DFT results

neutral Ar atom interacting with a neutral In atom in vacuum, collision: head-on, energy: CM frame, electronic state: lowest found / scalar-relativistic MP2 (remark: not checked against measurements) / r_min(E = 1000 eV): 0.588 Å / r_min(E = 3000 eV): 0.3973 Å
AlI* + H* → Al* + HI* on the Mo(321) surface / harmonic transition-state theory on RPBE//rev-vdW-DF2 (remark: no saddle, and the path may rise further) / log10 k_fwd (s⁻¹ per site, unit coverages) at 200 °C: -9.6 / log10 k_fwd (s⁻¹ per site, unit coverages) at 300 °C: -5.5 / log10 k_fwd (s⁻¹ per site, unit coverages) at 400 °C: -2.6
baddeleyite (ZrO₂), substitutional rhodium impurity at the zirconium site, μ_tot(q = 0) = 1 μB, μ_tot(q = -1) = 0 μB / HISS (remark: this method missed its lab check) / charge-state transition level (0/−1) referenced to the VBM: 2.14 eV / charge-state transition level (0/−1) under the CBM: 4.00 eV
gaseous AsO2I, name: iododioxoarsenic / binary-encounter-Bethe (BEB) theory on Hartree-Fock orbitals with an ωB97M-V threshold (remark: not checked against measurements) / electron collisional ionisation rate coefficient in a Maxwellian plasma with kT_e = 2 eV: 1.6e-16 m³/s / electron collisional ionisation rate coefficient in a Maxwellian plasma with kT_e = 3 eV: 1.6e-15 m³/s / electron collisional ionisation rate coefficient in a Maxwellian plasma with kT_e = 5 eV: 1.2e-14 m³/s / electron collisional ionisation rate coefficient in a Maxwellian plasma with kT_e = 10 eV: 6.4e-14 m³/s
methylated a-SiO₂ slab modeling SiOCH, bearing 2.8 Si-CH₃ groups and 1.4 OH groups per nm², reaction O-[C3H9Si]* + MoCl5 → O-MoCl4* + [C3H9Si]Cl at a full inhibitor layer of (dimethylamino)trimethylsilane (bound by SiMe3(NMe2) + H* → SiC3H9* + C2H7N; 0.7 per nm²), surface cell area 1.45 nm² / r2SCAN+rVV10 (remark: one patch of a glass that a learned potential made; the slab may have a lower form) / Bader charge of the reacting O atom at the transition state: -1.49 e / Bader charge of the reacting Si atom at the transition state: 2.85 e / Bader charge of the reacting Mo atom at the transition state: 2.19 e / Bader charge of the reacting Cl atom at the transition state: -0.56 e
NbIr (space group P4/mmm), r2SCAN structure / PBEsol + Boltzmann transport with a constant mean free path (remark: the same calculation in r2SCAN missed its lab check; the lattice has imaginary phonons at 295 K in one or more functionals) / Hall carrier concentration nH at 295 K (from the magnitude of the mean RH): 9.10 ×10²² cm⁻³ / Hall mobility μH at 295 K per nanometer of mean free path: 1.18 cm2/V·s
Ge–Si oxidation by HO₂⁻(aq) in SiGe modeled as the Ge(SiH₃)(OH)₂-SiH₃ cluster, reactants plus 6 explicit H2O, etchant conc. 1 M, multistep oxidative route / ωB97M-V/C-PCM//B3LYP-D4 (remark: this method missed its lab check) / Gibbs free energy of the reactant complex relative to the separated reactants at 25 °C: 3.6 kJ/mol / Gibbs free energy of the first transition state (Si-O bond formation) relative to the separated reactants at 25 °C: 6.5 kJ/mol / Gibbs free energy of the intermediate (bond intact) relative to the separated reactants at 25 °C: -4.6 kJ/mol / Gibbs energy of the second transition state relative to the separated reactants (Ge-O forms, Ge-Si breaks, O-O breaks and H transfer, 25 °C): 5.7 kJ/mol / free energy of the product complex with respect to the isolated reactants at 25 °C: -463.7 kJ/mol
electron-impact dissociative attachment of SbH₂F gas forming SbH₂ and F⁻ / B2GP-PLYP-D3(BJ)//ωB97X-D3(BJ) (remark: not checked against measurements) / thermodynamic threshold energy at 0 K: 0.94 eV
gas-phase reaction CH3I → CH3 + I / ωB97M(2)//PBE0-D3(BJ) / ΔrH(298 K): 235.6 kJ/mol
gas-phase reaction Ru(cymene)(tmm) → Ru(tmm) + cymene, cymene: p-cymene, tmm: trimethylenemethane / a collision-limit estimate on r2SCAN-D4//PBE0-D3(BJ) with Lindemann falloff (remark: not checked against measurements) / common logarithm of an upper bound to k in s⁻¹ at 300 °C, N₂ bath gas at 100 Pa: -8.1
Ta-substituted orthorhombic Pca2_1 ZrO₂ (Ta on 12.5% of cation sites) compensated by vacancies on 3.12% of cation sites, zero stress, single Zr₂₇Ta₄O₆₄ SQS, single domain, axis 1 ∥ long axis, axis 3 ∥ P (fluorite reference) / HSE06 (remark: not checked against measurements) / e33: -1.85 C/m² / e31: -2.48 C/m² / e32: -1.90 C/m² / e15: -0.31 C/m² / e24: 0.84 C/m²
a free-standing (101) film of 6 cation layers cut from tetragonal (P42/nmc) HfO2, indexed on a 3.6 × 3.6 × 5.2 Å cell, 1×2 cell, bare, doped with 2 La for Hf and 1 O vacancy per 89 Å² cell, dopants in the middle layers / r2SCAN+rVV10 (remark: not checked against measurements; the doped film is only metastable) / ΔE_sol(La) (hex. La₂O₃ in, monoclinic HfO₂ out): 0.210 eV per La / absolute change on doping in the vacuum-level difference between the two faces: 0.11 eV
reaction SiClBrI₂(g) + e⁻ → SiClBrI⁺(g) + I(g) + 2e⁻ / PBE0-D3(BJ)//ωB97X-D3(BJ) (remark: not checked against measurements) / thermodynamic threshold energy at 0 K: 10.52 eV
bare tungsten(110), reaction Hf(OtBu)4 → C16H35HfO4* + H* (by C-H scission; Hf(OtBu)4 = tetrakis(tert-butoxo)hafnium) at a full inhibitor layer of trimethoxy(propyl)silane (bound by Si(nPr)(OMe)3 → SiC5H13O2* + CH2O* + ½ H2; 2.0 per nm²), 10 Pa gas pressure, 1.48 nm² cell / transition-state theory on optB88-vdW//r2SCAN+rVV10 (remark: not checked against measurements; an unconfirmed saddle; assumes that the H is carried off; the inhibitors move aside, over an unknown barrier; with estimated vibrations) / log10 of the site-normalized net reaction rate in s⁻¹ at 150 °C, with competing channels neglected: -12.5 / log10 of the site-normalized net reaction rate in s⁻¹ at 250 °C, with competing channels neglected: -11.5 / log10 of the site-normalized net reaction rate in s⁻¹ at 350 °C, with competing channels neglected: -10.8
outward diffusion of C at the Al-terminated θ-CuAl2(001) surface, 1.4 C atoms/nm², from its most stable site 2.15 to 4.3 Å deep to that up to 2.15 Å deep / rev-vdW-DF2 + harmonic transition-state theory (remark: not checked against measurements) / log10 k (k in s⁻¹) at 200 °C: 7.2 / log10 k (k in s⁻¹) at 300 °C: 8.2 / log10 k (k in s⁻¹) at 400 °C: 9.0
CsCl-type NiAl(110) / about 10 Å of melt-quenched W2C / CsCl-type NiAl(110) junction, 3 small samples computed, value for the lowest in energy, bottom layer written first and top layer last, close-packed atomic rows parallel / r2SCAN + Landauer transport (remark: this method missed its lab check on sharp joins of pure metals; a learned potential made the glass; the film is partly ordered) / AR: 2.88 fΩ m² / mean reflection coefficient for electrons: 74.8 % / Landauer–Büttiker conductance per unit area: 0.2601 ×10¹⁵ S/m²
surface reaction RuO₃_ads → RuO₂_ads + O_ads on Ru(0001) with 5.9 × 10¹⁴ cm⁻² of preadsorbed N, supercell area of 1.02 nm² / rev-vdW-DF2 (remark: this method missed its lab check on clean surfaces' barriers; any barrier to entering the layer is left out) / transition-state energy relative to the gas-phase reactant: -3.36 eV
a-InGaO (In:Ga = 1:1), O atom (bonded to 2 In and 2 Ga; 2.72 Å from the defect) at an O vacancy holding two H (charge 0; as two H on metals; the missing O was bonded to 1 In and 2 Ga; nearest metals Ga at 1.9 Å, Ga at 2.0 Å, In at 2.2 Å, In at 3.2 Å and Ga at 3.2 Å) / LAK on r2SCAN geometries (remark: such values missed their lab check; a learned potential made the glass) / nuclear quadrupole coupling constant C_Q of ¹⁷O: -1.67 MHz
copper in place of an tantalum atom in amorphous Ru₅₀Ta₅₀, site-averaged / PBEsol on r2SCAN geometries (remark: not checked against measurements; a learned potential made the glass; only 2 sites gave a value; sites were chosen for an easy hop of the host's atom) / binding energy to a neighboring Ta vacancy (positive = attractive): -0.04 eV / Em into a neighbouring V_Ta: 0.43 eV
gas-phase dissociative electron attachment e⁻ + MoMeF → MoF + CH3⁻ / PBE0-D3(BJ)//ωB97X-D3(BJ) (remark: not checked against measurements) / thermodynamic threshold energy at 0 K: 2.48 eV
amorphous AlN with one added Mg atom, average of the lowest-energy sites of the cells / r2SCAN+rVV10 on r2SCAN geometries (remark: not checked against measurements; a learned potential made the glass; a charge between them is left out, as it didn't stay on the guest) / charge-state transition level (+2/0) referenced to the VBM: 1.75 eV
Hf(NEt2)4 adsorbed on hydroxylated anatase TiO2(001), with 4.7 terminal OH per nm², coverage 0.39 per nm², reacted: HfC16H41N4 (with H from the surface, unbound) / HSE06-D3//r2SCAN+rVV10 (remark: not checked against measurements; the real surface's reconstruction is left out; other products may be lower) / reactive adsorption energy E_ads vs. gas-phase adsorbate (more negative = stronger binding): -2.30 eV
(0001) facet of LaF₃, reaction La* + 3 F* + THF(g) → La vacancy + LaF3(THF)(g) at a top La atom (originally bonded to 9 F), 1.33 nm² supercell / rev-vdW-DF2//r2SCAN+rVV10 (remark: not checked against measurements) / energy of the overall reaction per atom removed: 4.35 eV
the gas-phase reaction Hf(MeCp)2(CH3)2 + cyclo[NHSiH2NHSiH2] → Hf(cyclo[NSiH2NHSiH2])(MeCp)2(CH3) + CH4, second reactant: a molecular model of a silazane ring of two Si; surface modeled: silicon nitride / r2SCAN-D4//ωB97X-D3(BJ) (remark: not checked against measurements; a structure keeps a stray imaginary mode) / enthalpy of the singlet transition state relative to the separated reactants at 298 K: 40.4 kJ/mol